Compound  Symmetry  Method  ΔE_f [eV/atom]
Sc3InS6  Fdd2  r²SCAN+rVV10  -1.82
CaPtCu  Imma, No. 74  DFT-PBEsol  -0.64
Sr24NbW7O48  P-1, No. 2  r²SCANh  -2.97
BaLaBi2S6  P21/c, No. 14  r²SCAN+rVV10  -1.42
Ba2InOsO6  Fm-3m, No. 225  DFT-r2SCAN  -2.23
HfSnO4  Cmmm, No. 65  DFT-HSE06  -2.64
MnSn4  I4/mmm, No. 139  DFT-r2SCAN  0.05
Zr5Hg4  P63/mcm, No. 193  DFT-r2SCAN  -0.21